Task: estimate the optPBE-vdW result for NbWRu6Si4 (I4/mmm) (at 6 GPa).
Answer: mean atomic volume 13.4 Å3/atom

Q: What does HSE12 give for LaCoAl4Ge2 (R-3m)?
A: The mean atomic volume is 19.2 Å3/atom.

Q: What does DFT-r2SCAN give for BaI6Rb2Sr (R3, no. 146)?
A: The mean atomic volume is 53.0 Å3/atom.

Task: estimate the DFT-r2SCAN result for CoAgTe4 (P2/m) (at 0.5 GPa).
Answer: mean atomic volume 25.5 Å3/atom

Q: What does TM give for AlInN4Sc2 (Cmmm, no. 65)?
A: The mean atomic volume is 11.0 Å3/atom.

Task: estimate the DFT-PBEsol result for BeSe4Zn3 (P-43m, no. 215).
Answer: mean atomic volume 20.9 Å3/atom

Task: estimate the DFT (LDA) result for CdMg3STe3 (R3m, no. 160).
Answer: mean atomic volume 30.1 Å3/atom

Task: estimate the PET-OMat-S (machine-learned potential) result for Al3N2P (Imm2, no. 44).
Answer: mean atomic volume 13.3 Å3/atom

Q: What does PET-OMat-S (machine-learned potential) give for As2Au2Ba (P2_1/m, no. 11)?
A: The mean atomic volume is 23.8 Å3/atom.

Task: estimate the DFT-PBEsol result for As7Mo4P (P3m1, no. 156).
Answer: mean atomic volume 18.1 Å3/atom

Q: What does GFN1-xTB (tight binding) give for In2Al4P3As3 (P3m1)?
A: The mean atomic volume is 23.1 Å3/atom.

Q: What does DFT-PBEsol give for zinc-blende cobalt mononitride?
A: The mean atomic volume is 9.2 Å3/atom.